First-principles data

the reaction CH3C(CH2)NH* → CH3C(CH2)N* + H* on Cu(111); rev-vdW-DF2; length of the breaking N-H bond in the transition state: 1.61 angstrom; magnitude of the TS imaginary frequency with the slab atoms held fixed: 1103 cm⁻¹; net Bader charge on the adsorbate in the activated complex: -0.68 e; change in forward activation energy on including zero-point energy: -0.23 eV
Hf0.5Zr0.5O2:Al,Ta (12.5 and 12.5 cat%, respectively) in the monoclinic P21/c phase, fully relaxed Hf12Zr12Al4Ta4O64 supercell, one special quasi-random structure; hybrid DFT (HSE06); ε_r^S (static, mean): 19.2; smallest principal component of the clamped static dielectric tensor: 16.4; intermediate principal static dielectric constant at constant strain: 19.7; greatest principal value of the static relative permittivity tensor at zero strain change: 21.5
amorphous SiO2 with 4.1 OH per nm², reaction [C2H3O2]* + Mo(C6H6)2 → [C2H3O2]Mo(C6H6)* + C6H6 at a full inhibitor layer of acetic acid (bound by AcOH + OH* → C2H3O2* + H2O; 3.4 per nm²), less one molecule per cell,, 1.45 nm² cell, gas at 10 Pa; transition-state theory on optB88-vdW//r²SCAN+rVV10 (remark: not checked against measurements; a structure isn't fully relaxed; from a constrained structure, not a true saddle; one patch of a glass that a learned potential made; the slab has a lower form; with estimated vibrations); log10 of the fraction of impinging molecules that react at 250 °C: -12.6
hydrogen-terminated silicon (111) with one hydrogen atom on each outermost silicon atom, Cl atom (in ClF, which has no bond to the surface; bonded to F) of reacted ClF3 (split into ClF (with no bond to the surface) and 2 × F (on Si)), surface coverage 0.87 nm⁻²; r²SCAN ΔSCF on r²SCAN+rVV10 geometries (remark: not checked against measurements; other products may be lower); Cl 2p3/2 initial-state shift vs. Cl bound to 3 F in ClF3(g): -4.55 eV
β-trisilicon tetranitride, O_{N} defect, N site at Wyckoff position 2c (3-fold axis), q = -1; DFT (r2SCAN); on-site IFC of O (softest axis): 7.4 eV/Å²; on-site force constant of O along the intermediate principal axis: 16.2 eV/Å²; O self-force constant along the stiffest principal axis: 48.1 eV/Å²
amorphous In-Ga oxide (In:Ga = 1:1), metal with a share of the trapped electrons at interstitial H (charge -1; with two electrons trapped on metals); LAK ΔSCF on r²SCAN geometries (remark: not checked against measurements; a learned potential made the glass; without the cell's charged background, about 0.2 eV higher per unit of positive charge; some sites may ionize in a larger cell; most sites include a lasting rearrangement of the glass; most sites are probably less stable than at charge +1); average Ga 2p chemical shift at 6 gallium sites from the mean gallium binding energy in the defect-free film: -0.68 eV; Ga 2p BE shift vs. the defect-free film's Ga mean (lowest of 6 Ga sites): -1.29 eV; Ga 2p core-level binding energy shift relative to the Ga average in the defect-free film (maximum over 6 sites where the atom is Ga): -0.35 eV
+2 charge state of the peroxide created when holes self-trap in amorphous InGaZnO4 with its density lowered to 4.75 g/cm³, in a few-Å radius around an O site at the VB edge, original nearest neighbors Zn 1.87 Å, In 2.08 Å, In 2.10 Å; DFT (r2SCAN) (remark: a learned potential made the glass; not checked against measurements, and a related check on crystals missed; one site in one model; the holes would rather be in the valence band); transition level ε(0/2+) measured down from the CBM: 1.71 eV; transition level ε(0/2+) measured from the VBM: -0.11 eV
gallium monophosphide, Cu_{i} defect, [defect] = 1×10²⁰ cm⁻³, q = +1, ignoring scattering from mobile carriers; PBEsol (partly with r²SCAN force constants) + T-matrix and Boltzmann transport (remark: the same calculation in r2SCAN missed its lab check on dopants that give free carriers; the defect's scattering is probably a little low; may not be converged in the phonon mesh); reduction in lattice thermal conductivity at 300 K: 65 %; excess thermal resistivity at 300 K: 19 m K/kW